Simulation summary

Formula; Space group; Method; Mean Bader charge on barium atoms [e]; Mean Bader charge on calcium atoms [e]; Mean Bader charge on yttrium atoms [e]; Mean Bader charge on gold atoms [e]
BaCa2YAu4; R-3m; r2SCAN meta-GGA; 1.22; 1.37; 1.73; -1.42